Calculated properties

[r2SCAN+rVV10] amorphous Y2Si2O7, reaction Y-O + NH3 → Y-NH2 + H-O of one molecule with one Y-O bond, at one 2.26 Å bond picked for a low transition state and for a low product, with the attacked Y bonded to 8 O, and the leaving O to 1 Si and 2 Y at angles of 98° and 141° to the bond, with the molecule beside it, before it reacts (remark: a learned potential made the glass; other bonds change too): interatomic distance from the attacked Y center to the leaving-group O = 2.36 angstrom, interatomic distance from the attacked Y center to the N of the reacting molecule = 2.41 angstrom, internuclear distance r from the transferred H to the N of the attacking molecule = 1.03 angstrom, interatomic distance between the departing O and the migrating H = 2.34 angstrom